Computed values

- Ca2Au2Pb [P4/mbm], (100) surface, 11.9 Å film: r2SCAN work function 2.84 eV
- Bi$_3$Se$_4$, tellurium incorporated on the selenium sublattice (TeSe) (6-fold site) in a sheet, 1 in every 16 substituted: PBE work function 4.53 eV
- Pt2Mo-type VNi2 [Immm], (001) surface, 15.0 Å film: LDA work function 4.88 eV
- hexagonal VTl$_2$CS(11$\bar{2}$0) surface [No. 187], 6.9 Å slab: PBEsol work function 3.51 eV